DFT results

Q: What does B3LYP-D4/C-PCM with no outer waters give for [Co(C2H8N2)2(H2O)2]³⁺(aq) (octahedral, singlet, ligand bound by 4 amine N; ligand, in any protonation state: ethylenediamine)?
A: The shortest bond length from Co to the ligand's amine N is 1.937 angstrom, the longest cobalt–amine N bond length is 1.970 angstrom and the r(Co–O_water) is 1.982 angstrom.